{"compound": "Ti4CdAg", "space_group": "No. 59", "method": "HSE06", "electronic density of states near the Fermi level (within about 0.4 eV) [states/eV per atom]": 0.486, "Voigt–Reuss–Hill shear modulus [GPa]": 48.37, "Hill Young's modulus EH [GPa]": 125.1, "polycrystalline Poisson's ratio ν (Hill average)": 0.293, "longitudinal sound speed in the polycrystalline material [km s⁻¹]": 5.076, "polycrystalline transverse sound velocity [km s⁻¹]": 2.745}
{"compound": "CoPt7Ge4", "space_group": "Pm", "method": "optPBE-vdW", "electronic density of states near the Fermi level (within about 0.4 eV) [states/eV per atom]": 0.390}
{"compound": "AgBiSb2Te4", "space_group": "No. 69", "method": "MS-PBEl", "electronic density of states near the Fermi level (within about 0.4 eV) [states/eV per atom]": 0.453}
{"compound": "PbSi7C3Ge5", "space_group": "No. 160", "system": "at 8 GPa", "method": "BLYP", "electronic density of states near the Fermi level (within about 0.4 eV) [states/eV per atom]": 0.103}
{"compound": "TiNbMoCu", "space_group": "No. 47", "system": "+1.5% biaxial strain in the (001) plane", "method": "vdW-DF2", "electronic density of states near the Fermi level (within about 0.4 eV) [states/eV per atom]": 0.980, "energy relative to the unstrained structure [meV/atom]": 4.427, "average in-plane normal stress (+ tensile, − compressive) [GPa]": 2.926}
{"compound": "Ti2Ir3Ru3", "space_group": "No. 164", "method": "HSE12s+SOC", "electronic density of states near the Fermi level (within about 0.4 eV) [states/eV per atom]": 0.635}
{"compound": "Ca2PtRhSi2", "space_group": "No. 11", "system": "+0.75% biaxial strain in the (001) plane", "method": "r²SCAN-L", "electronic density of states near the Fermi level (within about 0.4 eV) [states/eV per atom]": 0.570}
{"compound": "Ga2Al4N5P", "space_group": "No. 156", "method": "PBEsol", "electronic density of states near the Fermi level (within about 0.4 eV) [states/eV per atom]": 0.075}
{"compound": "ScNb2O6", "space_group": "No. 4", "method": "PBEsol", "electronic density of states near the Fermi level (within about 0.4 eV) [states/eV per atom]": 0.394, "energy difference ΔE with respect to the P21/c ordered configuration [meV/atom]": 2.624}
{"compound": "TaCoIrAl5", "space_group": "No. 3", "system": "P2 order", "method": "r²SCAN+rVV10", "electronic density of states near the Fermi level (within about 0.4 eV) [states/eV per atom]": 0.478, "energy difference ΔE with respect to the Pmm2 ordered configuration [meV/atom]": 45.09}
{"compound": "Sc8C2N2Se3S", "space_group": "C2/m", "system": "-4.5% biaxial strain in the (001) plane, other dimensions held", "method": "MS0", "electronic density of states near the Fermi level (within about 0.4 eV) [states/eV per atom]": 0.234}
{"compound": "PbNb6S16", "space_group": "No. 38", "system": "at 1 GPa", "method": "r²SCAN", "electronic density of states near the Fermi level (within about 0.4 eV) [states/eV per atom]": 0.286}